Calculated properties

Crystal & System & Theory & Remark & Harmonic wavenumber (intensity-weighted mean) [cm-1] \\
\hline
clean Si₀.₅Ge₀.₅(001)-(2×1) surface & band of the bend of SiH bonded to two Ge and Si (2 modes per cell) at the reacting site after the step Si2H6(g) → Si2H5* + H* (at the two atoms of one dimer (bare Si and bare Si)), cell area 2.5 nm² & rev-vdW-DF2 & the product may have lower forms & 582 \\